Simulation summary

r2SCAN+U run on CaGeVO5 (space group C2/c) finished: me* at 3° from c = 0.75 m0, effective mass of electrons at an angle of 3° to the normal of the (100) plane = 3.6 m0
r2SCAN+U run on Mg2VWO6 (space group P21/c) finished: total magnetic moment per atom = 0.0 μ_B/atom
r2SCAN run on Ba3Al2(HPO3)6 (space group R-3) finished: formation energy per atom = -2.4 eV per atom
r2SCAN+U+rVV10 run on Tl5FeBr8 (space group I-4) finished: formation energy per atom = -0.8 eV per atom
r2SCAN run on LaYPd2As2 (space group P-3m1) finished: volume-specific absorption cross-section σ_abs/V of a small sphere in H₂O (400–700 nm) = 13 μm²/μm³, volume-specific absorption cross-section σ_abs/V of a small sphere in H₂O (700–1350 nm) = 2.2 μm²/μm³
r2SCAN run on Nb2Ru2BiAs (space group Pm) finished: formation energy per atom = -0.3 eV per atom
r2SCAN+rVV10 run on TlAgPuBr6 (space group P-31c) finished: effective density of states in the valence band at 300 K = 4e+19 cm⁻³, energy separation to the next valence band of the same spin = 0.13 eV, ΔE to VB top of opposite spin = 0.08 eV
HSE06 run on V4O3F9 (space group P1) finished: theoretical electronic band gap = 2.5 eV